La4Zn3Ga (R-3m) | PET-OMat-S (machine-learned potential) | elastic constant C$_{44}$ 17.98 GPa | ν$_{VRH}$ 0.299 | longitudinal sound speed in the polycrystalline material 3.381 km/s | aggregate shear-wave velocity V$_{S}$ 1.810 km/s | Debye characteristic temperature from elastic data 201.4 K
TiNbWAl (P4mm) | PET-OMat-S (machine-learned potential) | elastic constant C$_{44}$ 80.45 GPa | ν$_{VRH}$ 0.294 | longitudinal sound speed in the polycrystalline material 5.431 km/s | aggregate shear-wave velocity V$_{S}$ 2.931 km/s | Debye characteristic temperature from elastic data 381.1 K
Sc$_{3}$IrRh$_{2}$Sn$_{3}$ (P$\bar{6}$2m) | PET-OMAD-S (machine-learned potential) | elastic constant C$_{44}$ 70.38 GPa | ν$_{VRH}$ 0.337 | longitudinal sound speed in the polycrystalline material 4.585 km/s | aggregate shear-wave velocity V$_{S}$ 2.275 km/s | Debye characteristic temperature from elastic data 287.8 K
Mg$_{2}$HfZn$_{3}$ (P4/mmm) | PET-OMAD-S (machine-learned potential) | elastic constant C$_{44}$ 65.35 GPa | ν$_{VRH}$ 0.262 | longitudinal sound speed in the polycrystalline material 4.223 km/s | aggregate shear-wave velocity V$_{S}$ 2.398 km/s | Debye characteristic temperature from elastic data 308.4 K
LuLaO$_{2}$ (R$\bar{3}$m) | SevenNet-l3i5 (machine-learned potential) | elastic constant C$_{44}$ 31.53 GPa | ν$_{VRH}$ 0.315 | longitudinal sound speed in the polycrystalline material 4.300 km/s | aggregate shear-wave velocity V$_{S}$ 2.236 km/s | Debye characteristic temperature from elastic data 300.0 K
CoCuSn$_{2}$ (P$\bar{6}$m2) | PET-OMat-S (machine-learned potential) | elastic constant C$_{44}$ 53.70 GPa | ν$_{VRH}$ 0.339 | longitudinal sound speed in the polycrystalline material 4.019 km/s | aggregate shear-wave velocity V$_{S}$ 1.982 km/s | Debye characteristic temperature from elastic data 251.9 K
Mg4GaSn (P4/mmm) | PET-OMat-S (machine-learned potential) | elastic constant C$_{44}$ 21.46 GPa | ν$_{VRH}$ 0.287 | longitudinal sound speed in the polycrystalline material 4.572 km/s | aggregate shear-wave velocity V$_{S}$ 2.500 km/s | Debye characteristic temperature from elastic data 285.1 K
Zr2TiNi (P4mm) | MACE-MPA-0 (machine-learned potential) | elastic constant C$_{44}$ 38.28 GPa | ν$_{VRH}$ 0.370 | longitudinal sound speed in the polycrystalline material 4.716 km/s | aggregate shear-wave velocity V$_{S}$ 2.141 km/s | Debye characteristic temperature from elastic data 273.2 K
Rh$_{2}$Co$_{5}$Ni (R3m) | SevenNet-0 (machine-learned potential) | elastic constant C$_{44}$ 54.37 GPa | ν$_{VRH}$ 0.370 | longitudinal sound speed in the polycrystalline material 5.849 km/s | aggregate shear-wave velocity V$_{S}$ 2.653 km/s | Debye characteristic temperature from elastic data 391.7 K
YTlSSe (P6$_{3}$mc) | SevenNet-0 (machine-learned potential) | elastic constant C$_{44}$ 13.70 GPa | ν$_{VRH}$ 0.312 | longitudinal sound speed in the polycrystalline material 3.245 km/s | aggregate shear-wave velocity V$_{S}$ 1.697 km/s | Debye characteristic temperature from elastic data 185.8 K
TiWNiCu (P4mm) | PBEsol | elastic constant C$_{44}$ 121.5 GPa | largest local spin magnetic moment μ$_{spin}$ 0.000 Bohr magnetons | ν$_{VRH}$ 0.331
InSn$_{3}$ (I4/mmm) | PBEsol | elastic constant C$_{44}$ 17.44 GPa
Co$_{2}$Al$_{3}$ (I4/mmm) | PET-OMat-S (machine-learned potential) | elastic constant C$_{44}$ 122.5 GPa | ν$_{VRH}$ 0.297 | longitudinal sound speed in the polycrystalline material 6.649 km/s | aggregate shear-wave velocity V$_{S}$ 3.571 km/s | Debye characteristic temperature from elastic data 512.6 K
Na$_{3}$Ba$_{3}$PBi$_{2}$ (P$\bar{6}$2m) | MACE-MPA-0 (machine-learned potential) | elastic constant C$_{44}$ 20.20 GPa | ν$_{VRH}$ 0.268 | longitudinal sound speed in the polycrystalline material 3.224 km/s | aggregate shear-wave velocity V$_{S}$ 1.817 km/s | Debye characteristic temperature from elastic data 184.8 K
Zr$_{2}$CoGa$_{3}$ (P6$_{3}$/mmc) | MACE-MPA-0 (machine-learned potential) | elastic constant C$_{44}$ 81.03 GPa | ν$_{VRH}$ 0.288 | longitudinal sound speed in the polycrystalline material 5.709 km/s | aggregate shear-wave velocity V$_{S}$ 3.116 km/s | Debye characteristic temperature from elastic data 410.6 K
SrCrO4 (I41/a) | MACE-MPA-0 (machine-learned potential) | elastic constant C$_{44}$ 32.25 GPa | ν$_{VRH}$ 0.311 | longitudinal sound speed in the polycrystalline material 5.137 km/s | aggregate shear-wave velocity V$_{S}$ 2.689 km/s | Debye characteristic temperature from elastic data 368.0 K
MgLaSn (Fmmm) | PET-OMat-S (machine-learned potential) | elastic constant C$_{44}$ 26.27 GPa | ν$_{VRH}$ 0.231 | longitudinal sound speed in the polycrystalline material 4.160 km/s | aggregate shear-wave velocity V$_{S}$ 2.462 km/s | Debye characteristic temperature from elastic data 264.1 K
La$_{5}$RuSe$_{4}$ (I4/m) | PET-OMAD-S (machine-learned potential) | elastic constant C$_{44}$ 9.21 GPa | ν$_{VRH}$ 0.351 | longitudinal sound speed in the polycrystalline material 3.732 km/s | aggregate shear-wave velocity V$_{S}$ 1.788 km/s | Debye characteristic temperature from elastic data 199.0 K
Ti6CuGa2 (P-62m) | PET-MAD-S 1.6 (machine-learned potential) | elastic constant C$_{44}$ 66.04 GPa | ν$_{VRH}$ 0.284 | longitudinal sound speed in the polycrystalline material 5.809 km/s | aggregate shear-wave velocity V$_{S}$ 3.192 km/s | Debye characteristic temperature from elastic data 419.3 K
Nb$_{3}$V$_{3}$GeSi$_{2}$ (P$\bar{6}$2m) | SevenNet-l3i5 (machine-learned potential) | elastic constant C$_{44}$ 103.2 GPa | highest Γ-point phonon frequency of the simulation cell 371.7 cm^-1 | ν$_{VRH}$ 0.318 | longitudinal sound speed in the polycrystalline material 6.345 km/s | aggregate shear-wave velocity V$_{S}$ 3.276 km/s | Debye characteristic temperature from elastic data 442.7 K
Rh8Pd (I4/mmm) | PET-OMat-S (machine-learned potential) | elastic constant C$_{44}$ 153.0 GPa | ν$_{VRH}$ 0.271 | longitudinal sound speed in the polycrystalline material 5.772 km/s | aggregate shear-wave velocity V$_{S}$ 3.237 km/s | Debye characteristic temperature from elastic data 443.2 K
HfNbVMoO6 (R3) | SevenNet-0 (machine-learned potential) | elastic constant C$_{44}$ 48.92 GPa | highest Γ-point phonon frequency of the simulation cell 485.6 cm^-1 | ν$_{VRH}$ 0.370 | longitudinal sound speed in the polycrystalline material 5.167 km/s | aggregate shear-wave velocity V$_{S}$ 2.345 km/s | Debye characteristic temperature from elastic data 342.3 K
CoNi$_{2}$Al$_{4}$ (R$\bar{3}$m) | MACE-MPA-0 (machine-learned potential) | elastic constant C$_{44}$ 82.85 GPa | ν$_{VRH}$ 0.250 | longitudinal sound speed in the polycrystalline material 7.208 km/s | aggregate shear-wave velocity V$_{S}$ 4.162 km/s | Debye characteristic temperature from elastic data 582.6 K
SrMgCu2Zn2 (P-3m1) | SevenNet-0 (machine-learned potential) | elastic constant C$_{44}$ 11.19 GPa | ν$_{VRH}$ 0.350 | longitudinal sound speed in the polycrystalline material 3.674 km/s | aggregate shear-wave velocity V$_{S}$ 1.767 km/s | Debye characteristic temperature from elastic data 217.7 K
MoRh$_{8}$ (I4/mmm) | MACE-MPA-0 (machine-learned potential) | elastic constant C$_{44}$ 179.9 GPa | highest Γ-point phonon frequency of the simulation cell 208.7 cm^-1 | ν$_{VRH}$ 0.277 | longitudinal sound speed in the polycrystalline material 6.300 km/s | aggregate shear-wave velocity V$_{S}$ 3.497 km/s | Debye characteristic temperature from elastic data 477.0 K
EuHg$_{3}$ (P6$_{3}$/mmc) | PET-OMat-S (machine-learned potential) (remark: not the ground state) | elastic constant C$_{44}$ 5.24 GPa | ν$_{VRH}$ 0.447 | longitudinal sound speed in the polycrystalline material 1.819 km/s | aggregate shear-wave velocity V$_{S}$ 0.562 km/s | Debye characteristic temperature from elastic data 63.70 K
TaPO$_{5}$ (P4/nmm) | PBEsol | elastic constant C$_{44}$ 49.90 GPa | ν$_{VRH}$ 0.286 | longitudinal sound speed in the polycrystalline material 6.497 km/s | aggregate shear-wave velocity V$_{S}$ 3.555 km/s | Debye characteristic temperature from elastic data 517.0 K
VPd (P4/nmm) | PET-OMat-S (machine-learned potential) | elastic constant C$_{44}$ 48.24 GPa | ν$_{VRH}$ 0.428
InSnSb (R3m) | PET-MAD-S 1.6 (machine-learned potential) | elastic constant C$_{44}$ 14.37 GPa | ν$_{VRH}$ 0.300 | longitudinal sound speed in the polycrystalline material 2.695 km/s | aggregate shear-wave velocity V$_{S}$ 1.440 km/s | Debye characteristic temperature from elastic data 153.6 K
FeCoSi (P$\bar{6}$2m) | PET-OMat-S (machine-learned potential) | elastic constant C$_{44}$ 115.8 GPa | ν$_{VRH}$ 0.272 | longitudinal sound speed in the polycrystalline material 6.659 km/s | aggregate shear-wave velocity V$_{S}$ 3.730 km/s | Debye characteristic temperature from elastic data 547.9 K
Sr2Pd4P3 (I-4m2) | PET-OMat-S (machine-learned potential) | elastic constant C$_{44}$ 35.50 GPa | ν$_{VRH}$ 0.329 | longitudinal sound speed in the polycrystalline material 4.633 km/s | aggregate shear-wave velocity V$_{S}$ 2.341 km/s | Debye characteristic temperature from elastic data 291.3 K
B$_{2}$NP (R3m) | PET-MAD-S 1.6 (machine-learned potential) | elastic constant C$_{44}$ 179.2 GPa | ν$_{VRH}$ 0.208 | calculated Vickers hardness (empirical relation) 24.75 GPa | longitudinal sound speed in the polycrystalline material 11.87 km/s | aggregate shear-wave velocity V$_{S}$ 7.203 km/s | Debye characteristic temperature from elastic data 1150 K